PBEsol predicts that the (010) surface of VWSi4 (Cmmm) (7.8 Å film) has an average nearest-neighbor distance ⟨d_NN⟩ of 2.506 angstrom, a z_max − z_min of the slab's atomic positions of 6.279 angstrom and a minimum interatomic distance of 2.486 angstrom.
PBE predicts that FeB-type titanium monosilicide has a V/N of 15 Å³ per atom.
PBE+D3(BJ) gives LaBiOSe2 (P4/nmm) an E_f of -1.7 eV per atom.
PBE predicts that Mg2ZnCdSn4O12 (Pm) has a V/N of 12 Å³ per atom.
r2SCAN+rVV10 predicts that the (111) surface of L12 Pt3Zn (Pm-3m) (11.2 Å film) (remark: doubtful: it includes the strain energy of another functional's geometry) has a surface formation energy of 1.9 J/m^2.
PET-OMat-S (machine-learned potential) predicts that a neutral Li interstitial in Ge2BiSbS5 (R3m) (36-atom cell, from the pure elements) (remark: doubtful: it includes the strain energy of another functional's geometry) has a formation enthalpy of -1.7 eV.
r²SCAN predicts that SnGe2SeTe2 (#156) has a unit cell dimension a of 4.195 angstrom and a c of 10.99 angstrom.
LDA gives Mg2CdZnO4 (#156) a calculated minimum direct band gap of 0.992 eV.